Calculated properties

Calculations on a LaSi2 contact on BeTe (110) with r²SCAN yield an interfacial energy σ of -0.0822 J m⁻². Calculations on a TiAl contact on CdS (0001) with r²SCAN yield an interfacial energy σ of -0.423 J m⁻². Calculations on YSi on GaP(110) with r²SCAN yield an interfacial energy σ of -0.709 J m⁻². Calculations on a K contact on Ge (100) with r²SCAN yield an interfacial energy σ of -0.107 J m⁻². Calculations on an Y3Si5 contact on AlSb (001) with r²SCAN yield an interfacial energy σ of 0.385 J m⁻². With r²SCAN, we obtain for a NiSi2 contact on In2AsP (110) an interfacial energy σ of 0.962 J m⁻². With r²SCAN, we obtain for a Ni2Ge contact on InAs (110) an interfacial energy σ of 0.985 J m⁻². Calculations on MoSi2 on BeTe(110) with r²SCAN yield an interfacial energy σ of 2.09 J m⁻². Calculations on Au on BAs(001) with r²SCAN yield an interfacial energy σ of 0.655 J m⁻². Calculations on K on BeTe(001) with r²SCAN yield an interfacial energy σ of -1.79 J m⁻². With r²SCAN, we obtain for Bi on CdSe(10-10) an interfacial energy σ of 0.549 J m⁻². Calculations on a Tl contact on CdSe (10-10) with r²SCAN yield an interfacial energy σ of 0.0941 J m⁻². With r²SCAN, we obtain for a Gd3Si5 contact on CdSe (10-10) an interfacial energy σ of -0.864 J m⁻². With r²SCAN, we obtain for a Bi contact on Ge (111) an interfacial energy σ of 0.362 J m⁻². Calculations on a NiAl contact on In2AsP (110) with r²SCAN yield an interfacial energy σ of 1.31 J m⁻². Calculations on a Ti3SiC2 contact on CdSe (0001) with r²SCAN yield an interfacial energy σ of -1.13 J m⁻². Calculations on a Sc contact on Si (110) with r²SCAN yield an interfacial energy σ of -2.18 J m⁻². Calculations on a Zn contact on SiGe (100) with r²SCAN yield an interfacial energy σ of 0.821 J m⁻². Calculations on a Sc contact on CdZnTe2 (001) with r²SCAN yield an interfacial energy σ of -1.36 J m⁻². With r²SCAN, we obtain for a HfSi2 contact on GaP (100) an interfacial energy σ of -0.0193 J m⁻². Calculations on a PtGe contact on Si (110) with r²SCAN yield an interfacial energy σ of 0.143 J m⁻². With r²SCAN, we obtain for a Pt contact on AlGaAs2 (110) an interfacial energy σ of -1.41 J m⁻². With r²SCAN, we obtain for Er3Si5 on Si(110) an interfacial energy σ of 0.595 J m⁻². Calculations on Pt on InAs(110) with r²SCAN yield an interfacial energy σ of -0.273 J m⁻².